The point defect Sn_i^× in trigonal SnSSe (space group P-3m1) (24-atom cell, μi = μi(pure element)) was studied in r2SCAN+D3(BJ), where its formation energy equals 0.87 eV. The point defect V_Se^× (site 1 of 2) in 4H-tin diselenide ((0001) biaxial strain ε = -3%, 24-atom cell, Se-rich limit) was studied in DFT-LDA, where its formation energy equals 1.28 eV. Within SevenNet-0 (machine-learned potential), monoclinic NiPt3GeSi3 (space group Pm) is found to have a shear modulus (Hill average) of 31.84 GPa, a Young's modulus (Hill average) of 89.50 GPa, a highest zone-centre vibration of the computed cell of 327.8 cm⁻¹ and an energy of mixing from Pt4GeSi3 and Ni4GeSi3 in the Pm structure of -10.97 meV/atom. The point defect Mg_Na in orthorhombic sodium tetraiodoaluminate (space group Pnma) (site fraction 1/4) was studied in PET-OMat-S (machine-learned potential), where its substitution energy equals 1.94 eV. hexagonal FeCo3 (11-20) (space group P-6m2) (t_film = 4.9 Å) was studied in GGA-PBEsol (remark: doubtful: the cells may differ in a second way, such as a distortion that only some of them made, so their differences needn't come from the stated change), where its surface energy equals 2.82 J/m2. A sheet of Pt3Te2Se4 was studied in GGA-PBEsol, where its formation energy equals -0.34 eV/atom. Within GGA-PBE, trigonal ordered Sn0.25Si0.75 (11-20) (space group P3m1) (4.0 Å thick hydrogen-passivated film) is found to have an electron affinity of 2.70 eV. When TaC (phase not stated) is measured, the mean surface energy is 1.29 J/m² (1373 K). Within PET-OMAD-S (machine-learned potential), rock salt tantalum carbide (001) (t_film = 8.9 Å) is found to have a surface energy of 1.63 J/m2. Within rVV10, a sheet of trigonal MoSeTe (space group P3m1) (4-layer) (remark: doubtful) is found to have a work function of 4.22 eV. Within GGA-PBEsol, the (110) surface of Na2HF (space group P4/mmm) (7.0 Å film) is found to have a surface energy of 0.25 J/m2. A sheet of Hf2Se3S was studied in HSE06 hybrid DFT (remark: doubtful: it includes the strain energy of another functional's geometry), where its energy of mixing from HfS2 and HfSe2 as such sheets equals 1.879 meV/atom. Within GGA-PBEsol, rock salt titanium carbide (001) (t_film = 6.4 Å) is found to have a density of states within about 0.2 eV of the Fermi level of 0.194 states/eV per atom. Within DFT-LDA, rhombohedral ordered Hg0.5Zn0.5Te (11-20) (space group R3m) (t_film = 6.6 Å) is found to have an ionization potential of 5.22 eV. Within GGA-PBE, indium nitride (10-10) (t_film = 15.5 Å) is found to have a surface energy of 1.19 J/m2. Within r2SCAN+rVV10, rhombohedral yttrium monochloride (space group R-3m) is found to have a density of states within about 0.2 eV of the Fermi level of 1.804 states/eV per atom and a mean Fermi velocity of 0.922 10⁵ m/s. orthorhombic zirconium germanate (010) (space group Cmmm) (t_film = 6.7 Å) was studied in MACE-MPA-0 (machine-learned potential), where its surface energy equals 0.71 J/m2. Within PW91, orthorhombic TaMoGe2Si2 (space group Amm2) is found to have a density of states within about 0.4 eV of the Fermi level of 0.305 states/eV per atom. Within GGA-PBEsol, Mg2CdZnO4 (space group Pm) is found to have a mean distance from O to its 4 nearest neighbours of 2.035 Å. Within GGA-PBE, hexagonal ZrMoN2 (11-20) (space group P-6m2) (t_film = 6.0 Å) is found to have a surface energy of 1.58 J/m2. trigonal FePtNi (space group P3m1) was studied in GGA-PBEsol, where its formation energy equals -0.04 eV/atom. Within r2SCAN+rVV10, a sheet of monoclinic SnPtSSe3 (space group Pm) (number of layers: 1) is found to have an electron effective mass of 0.48 m_e. Within GGA-PBEsol, ε-tantalum nitride (10-10) (space group P-62m) (t_film = 7.5 Å) is found to have a surface energy of 3.00 J/m2. A (110) film of aluminum arsenide (roughly 12 Å in thickness, outermost As sites occupied by P) was studied in GGA-PBE, where its electron affinity equals 4.35 eV. trigonal AlBNP (11-20) (space group P3m1) (t_film = 7.9 Å) was studied in PET-OMAD-S (machine-learned potential), where its surface energy equals 1.45 J/m2.